| Crystal | Case | Theory | Remark | Energy change from the stoichiometric interface (relative to N2 at 0 K, uncorrected) [eV per N added] |
|---|---|---|---|---|
| wurtzite Al$_{0.67}$Sc$_{0.33}$N(0001) capacitor with short-circuited Pt(111) electrodes | 8 cation planes thick, ordered alloy with zigzag chains of the rarer cation, fcc Pt strained to fit the film, abrupt single-domain model, with 2/3 N added for each outermost cation at its top interface, polarized away from the top interface | r²SCAN+rVV10 | not checked against measurements; an electrode reconstructed; includes any change in the interface's reconstruction | 1.16 |
| orthorhombic (Pca2_1) Hf$_{0.5}$Zr$_{0.5}$O$_{2}$(111) ferroelectric capacitor with Ru(0001) electrodes at zero bias | cation-ordered monodomain film of 6 cation layers, hcp Ru strained to the film lattice, sharp interfaces, P relative to cubic fluorite, top interface with 1/2 excess N per terminal cation, P toward the top electrode | PBEsol with a finer k-mesh on r²SCAN+rVV10 geometries | not checked against measurements; includes any change in the interface's reconstruction | -1.11 |
| wurtzite Al$_{0.67}$Sc$_{0.33}$N(0001) capacitor with short-circuited Mo(110) electrodes | 8 cation planes thick, ordered alloy with zigzag chains of the rarer cation, bcc Mo strained to fit the film, abrupt single-domain model, with 1 N added for each outermost cation at its top interface, polarized away from the top interface | PBEsol on r²SCAN+rVV10 geometries | not checked against measurements; an electrode reconstructed; includes any change in the interface's reconstruction | -0.71 |
| (001)-oriented polar orthorhombic Hf$_{0.5}$Zr$_{0.5}$O$_{2}$ (space group Pca2_1) between short-circuited titanium-terminated TiN(111) electrodes | ordered-alloy film of 8 cation layers, rocksalt TiN strained to the film lattice, monodomain with sharp interfaces, P relative to cubic fluorite, 1/2 N added per outermost cation at the top interface, P directed toward the top electrode | spin-polarized r²SCAN+rVV10 on geometries relaxed without spin | not checked against measurements; the reference film became distorted at an interface; includes any change in the interface's reconstruction | -3.78 |
| orthorhombic (Pca2_1) Hf$_{0.5}$Zr$_{0.5}$O$_{2}$(001) ferroelectric capacitor with W(110) electrodes at zero bias | 8 cation monolayers of ordered alloy, misfit taken up by straining the bcc W, abrupt interfaces, no domain walls, 1/2 ML of N added at the top interface (ML = one per outermost cation), downward polarization referred to cubic fluorite | r²SCAN+rVV10 | not checked against measurements; includes any change in the interface's reconstruction | -2.23 |
| wurtzite Al$_{0.67}$Sc$_{0.33}$N(0001) capacitor with short-circuited Al(111) electrodes | 8 cation planes thick, ordered alloy with zigzag chains of the rarer cation, fcc Al strained to fit the film, abrupt single-domain model, with 1/3 N added for each outermost cation at its top interface, polarized away from the top interface | PBEsol on r²SCAN+rVV10 geometries | not checked against measurements; an electrode reconstructed; an electrode reconstructed in the reference capacitor; includes any change in the interface's reconstruction | -2.43 |
| a shorted capacitor of wurtzite Al0.67Sc0.33N (0001) between Ti-ended TiN(111) electrodes | 8 cation planes thick, ordered alloy with zigzag chains of the rarer cation, rock-salt TiN strained to fit the film, abrupt single-domain model, with 1 N added for each outermost cation at its top interface, polarized toward the top interface | PBEsol on r²SCAN+rVV10 geometries | not checked against measurements; the electrode is strained by up to 5.6%; includes any change in the interface's reconstruction | -2.45 |